First-principles data

Within vdW-DF2, iron indium sulfide (space group I-4) (ε_biax = -1.5% in the (110) plane) is found to have a density of states within about 0.2 eV of the Fermi level of 0.517 states/eV per atom, a spin polarisation near the Fermi level of -99.98 % and a largest spin moment on one atom of 3.202 μB.
Within rVV10, C20H14N4 (space group P-1) (under 6 GPa) is found to have a calculated smallest direct gap of 1.726 eV.
LuNdO2 (space group R-3m) was studied in DFT-HSE06, where its calculated band gap equals 0.0 eV.
Within DFT-r2SCAN, Zr5Ru4In (space group P4/mmm) (-2.4% uniaxial strain along [100]) is found to have a lattice constant c of 17.67 Å, a density of 8.915 g/cm³, a mean distance to the nearest neighbour of 2.836 Å, a shortest distance from Zr to its first shell of neighbours of 2.791 Å, a longest distance from Zr to its first shell of neighbours of 3.301 Å and a mean transverse strain of 0.869 %.
Ag3Hg2In3Se8 (space group P-4) was studied in PET-OMat-S (machine-learned potential), where its energy of formation equals -0.4 eV/atom.
Within DFT-HSE06, Ca4ZnO5 (space group I4) (+0.5% biaxial strain in the (001) plane) is found to have a strain normal to the (001) plane of -0.349 %.
Au3NbS3Se (space group R3m) was studied in DFT-HSE06, where its energy of formation equals -0.4 eV/atom.
SrCF (space group C2/m) was studied in DFT-r2SCAN, where its mean electron mass equals 0.87 m_e.
C16H4Br4N4 (space group P-1) was studied in r2SCAN+D3(BJ)-ATM (remark: doubtful), where its mean electron mass equals 2.81 m_e.
Within r2SCAN+D3(BJ), Al4TeSe2S (space group P3m1) is found to have an energy of formation of -0.7 eV/atom.
Within PET-OMat-S (machine-learned potential), ordered Mn8Sn0.5Ge0.5 (space group C2/m) is found to have an energy of formation of 0.0 eV/atom.
hexagonal diamond silicon (space group P6_3/mmc) was studied in DFT-HSE06, where its density equals 2.328 g/cm³, its mean distance to the nearest neighbour equals 2.348 Å, its lattice constant a equals 3.825 Å, its lattice constant c equals 6.324 Å and its shortest distance from Si to another atom equals 2.348 Å. Experiment gives Si (P63/mmc) a = 3.8, c = 6.28 Å (δ-Si, α-La type, decompressed from β-Si). Experiment gives Si (phase not stated) a density of 2.33 g/cm³ (p+ diffused layer).
Within CHGNet 0.3.0 (machine-learned potential), ordered W1.5Mo0.5Si (space group Fmm2) (under uniaxial strain of -1% in the [100] direction) is found to have a volume of 15 Å³/atom.
Co2FeNi3 (space group P4/mmm) was studied in mBEEF, where its calculated band gap equals 0.0 eV.
FeZn2 (space group Pnma) was studied in MACE-MPA-0 (machine-learned potential) (remark: without LO-TO splitting), where its top optical phonon equals 216 cm-1.
FeCoNi (space group Pnma) was studied in DFT-r2SCAN, where its volume equals 11 Å³/atom.